Computed values

1. initially bare α-quartz SiO2(0001), closed by siloxane bridges, after replacing 1.4 O per nm² by S, reaction O(surface) + H2S(g) → S(surface) + H2O(g), 1.44 nm² cell: HSE06//r2SCAN+rVV10 (remark: not checked against measurements) ΔE$_r$ averaged over coverage from 0 to this value 1.66 eV, avg. reaction energy, initial coverage 0.7 nm⁻², final coverage as stated 1.65 eV
2. clean Au(111) surface after uptake of 13.7 F atoms/nm², reaction HF(g) → F(surface) + 1/2 H2(g), in-plane supercell area: 0.87 nm2: RPBE//r2SCAN+rVV10 (remark: r2SCAN+rVV10 missed its lab check; a rebuilt layer, which a real surface needn't reach) ΔE$_r$ averaged over coverage from 0 to this value 1.39 eV
3. Si(111):OH (1 ML OH on the top Si atoms) after substitution of 5.2 OH nm⁻² by Cl, reaction OH(surface) + HCl(g) → Cl(surface) + H2O(g), in-plane supercell area: 1.15 nm2: HSE06//r2SCAN+rVV10 (remark: r2SCAN+rVV10 missed its lab check on metals) ΔE$_r$ averaged over coverage from 0 to this value -0.13 eV, avg. reaction energy, initial coverage 2.6 nm⁻², final coverage as stated -0.10 eV
4. Ge(110), with one H on each top Ge atom, after replacing 2.2 H per nm² by Br, reaction H(surface) + 1/2 Br2(g) → Br(surface) + 1/2 H2(g), 1.36 nm² cell: r2SCAN+rVV10 (remark: this method missed its lab check on metals) ΔE$_r$ averaged over coverage from 0 to this value -1.43 eV
5. initially bare Ir(100), after adsorbing 20.4 Cl per nm², reaction 1/2 Cl2(g) → Cl(surface), 1.18 nm² cell: rev-vdW-DF2//r2SCAN+rVV10 (remark: r2SCAN+rVV10 missed its lab check; a rebuilt layer, which a real surface needn't reach; r2SCAN+rVV10's magnetism here may be an artefact) ΔE$_r$ averaged over coverage from 0 to this value -1.06 eV, avg. reaction energy, initial coverage 13.6 nm⁻², final coverage as stated -0.43 eV
6. restructured amorphous Al$_2$O$_3$ bearing OH groups, of which 1.8 per nm² have been replaced with fluorine, reaction OH(surface) + HF(g) → F(surface) + H2O(g), in-plane supercell area: 1.11 nm2: rev-vdW-DF2//r2SCAN+rVV10 (remark: not checked against measurements; a lower structure may exist; one patch of a glass that a learned potential made) avg. reaction energy, initial coverage 0.9 nm⁻², final coverage as stated -0.34 eV
7. initially bare Si$_{0.5}$Ge$_{0.5}$(100)-p(2×2) with buckled dimers after adsorption of 13.1 O per nm², reaction 1/2 O2(g) → O(surface), in-plane supercell area: 1.23 nm2: rev-vdW-DF2//r2SCAN+rVV10 (remark: r2SCAN+rVV10 missed its lab check on metals; a rebuilt layer, which a real surface needn't reach; one random arrangement of the alloy) ΔE$_r$ averaged over coverage from 0 to this value -4.00 eV, avg. reaction energy, initial coverage 9.8 nm⁻², final coverage as stated -3.99 eV